ordered In0.2Ga0.8P (I-4); MACE-MPA-0 (machine-learned potential); incompressibility 78 GPa
CdHg5S6 (Pm), under biaxial strain of -0.75% in the (001) plane; PBE; calculated band gap Eg 0.00 eV
Mg3ZnO4 (Imm2), -2% uniaxial strain along [100]; PBE (remark: without LO-TO splitting); ω_max(Γ) 549 1/cm
ordered In0.25Ga0.75Sb (P3m1), under biaxial strain of +1.5% in the (0001) plane; PBEsol; strain component in the direction normal to (0001) -0.669 %
Ti2N2IBr (Pmm2); SevenNet-0+D3(BJ) (machine-learned potential); formation energy per atom -1.48 eV atom⁻¹
Ti4AlC2Sn (P-6m2), +2.25% shear strain between [11-20] and [0001]; LAK; DOS within ~0.2 eV of EF 0.321 states/eV per atom
Sn5MgO6 (P4mm), under biaxial strain of +1.5% in the (001) plane; r2SCAN+D3(BJ); a-axis length 3.877 Å; lattice parameter c 14.03 Å; ρ 5.620 g/cm3; average nearest-neighbor distance ⟨dNN⟩ 2.170 Å; d_min(Sn–first shell) 2.215 Å; distance from Sn to its farthest first-shell neighbor 2.260 Å
PtP2 (platinum diphosphide) (Pa-3), same cell size and shape as PtAs2; PBEsol; directionally averaged hole effective mass (harmonic mean) 0.208 mₑ; polycrystalline shear modulus in the Voigt-Reuss-Hill approximation 90.11 GPa; Young's modulus E in the Hill approximation 199.4 GPa; C11 238.8 GPa; C12 7.38 GPa